Computed values

CrPd₂Rh in P4/mmm, #123 by r2SCAN meta-GGA → L* value 85, CIELAB a* 3, CIELAB yellow-blue coordinate b* 3, C* (CIELAB color) 5
FeNi₂Rh in I-4m2, #119 by r2SCAN meta-GGA → L* value 85, CIELAB a* -1, CIELAB yellow-blue coordinate b* 0.00, C* (CIELAB color) 1
Al₂NiRu in P4/mmm, #123 by r2SCAN meta-GGA → L* value 78, CIELAB a* 0.00, CIELAB yellow-blue coordinate b* 8, C* (CIELAB color) 8
C₂UV in Pnma, #62 by r2SCAN meta-GGA → L* value 74, CIELAB a* 0.00, CIELAB yellow-blue coordinate b* 0.00, C* (CIELAB color) 1